* B4Mg11N12Sc (space group No. 65), middle pair: r2SCAN+rVV10 (remark: doubtful) energy change ΔE on forming the pair from isolated defects 0.335 eV
* In8PoS7Se4 (space group No. 1), middle pair: MS1 (remark: doubtful: it includes the strain energy of another functional's geometry) energy change ΔE on forming the pair from isolated defects 0.010 eV
* Al2Ga19Ir6Sc3 (space group No. 5), close pair: PET-OMAD-S (machine-learned potential) (remark: doubtful: the cells may differ in a second way, such as a distortion that only some of them made, so their differences needn't come from the stated change) energy change ΔE on forming the pair from isolated defects -0.295 eV
* BeSe8 (space group P1), middle pair: DFT-PBEsol (remark: doubtful: it includes the strain energy of another functional's geometry) energy change ΔE on forming the pair from isolated defects -0.889 eV
* Sc6Te5BrS6 (space group Imm2), middle pair: PET-OMat-S (machine-learned potential) energy change ΔE on forming the pair from isolated defects 0.086 eV
* Ru7SSi8 (space group No. 1), middle pair: mBEEF (remark: doubtful: it includes the strain energy of another functional's geometry) energy change ΔE on forming the pair from isolated defects -0.982 eV
* Ga12Al6O2N13As3 (space group Cm), close pair: HSEsol (remark: doubtful: it includes the strain energy of another functional's geometry) energy change ΔE on forming the pair from isolated defects -1.662 eV
* As5Ga8GePSb (space group No. 1), middle pair: DFT-r2SCAN (remark: doubtful: the reference from which the result counts may be unsound) energy change ΔE on forming the pair from isolated defects 0.037 eV
* Ni4ScTi7 (space group No. 8), close pair: SG4 (remark: doubtful: it includes the strain energy of another functional's geometry) energy change ΔE on forming the pair from isolated defects -0.388 eV
* Cu4Mg2S2SbSi2Te5 (space group No. 1), middle pair: MS-B86bl (remark: doubtful: it includes the strain energy of another functional's geometry) energy change ΔE on forming the pair from isolated defects -0.065 eV
* ordered Ta0.25Nb1.75C (space group No. 8), middle pair: DFT-r2SCAN (remark: doubtful: the cells may differ in a second way, such as a distortion that only some of them made, so their differences needn't come from the stated change) energy change ΔE on forming the pair from isolated defects -0.075 eV
* Cd25Fe2S27 (space group No. 44), close pair: DFT-PBEsol (remark: doubtful) energy change ΔE on forming the pair from isolated defects 0.097 eV
* Pd8PtTe6 (space group No. 6), middle pair: optB86b-vdW (remark: doubtful: it includes the strain energy of another functional's geometry) energy change ΔE on forming the pair from isolated defects -0.003 eV
* CdS2Se10Zn11 (space group No. 1), middle pair: DFT-HSE06 (remark: doubtful: the reference from which the result counts may be unsound) energy change ΔE on forming the pair from isolated defects -0.098 eV
* Ni5SbGe2S8 (space group P1), close pair: DFT-r2SCAN (remark: doubtful: the cells may differ in a second way, such as a distortion that only some of them made, so their differences needn't come from the stated change) energy change ΔE on forming the pair from isolated defects -1.091 eV
* Al10As9Ga3P6Zn2 (space group No. 1), close pair: DFT-HSE06 (remark: doubtful: it includes the strain energy of another functional's geometry) energy change ΔE on forming the pair from isolated defects -0.080 eV